## Ba<sub>2</sub>SrAu<sub>6</sub> (P6/mmm)
PET-OMAD-S (machine-learned potential) results
volume: 26.3 Å³/atom

## Y<sub>4</sub>SiAs<sub>2</sub>Se (I-4m2), (100) surface, 8.6 Å thick film
DFT-LDA results
density of states within about 0.2 eV of the Fermi level: 0.154 states/eV per atom

## Y<sub>7</sub>Rh<sub>3</sub> (P6<sub>3</sub>mc), Lu-on-Y substitution (site 1 of 3), substitution level 1/28
vdW-DF2 results
density of states within about 0.4 eV of the Fermi level: 1.081 states/eV per atom

## AgAuS<sub>2</sub> (P2<sub>1</sub>/c), Se-on-S substitution (3-fold site), x_Se = 6.25%
GW (G0W0@r²SCAN) results
theoretical widest gap near the Fermi level: 1.287 eV
theoretical gap between filled and empty levels: 1.287 eV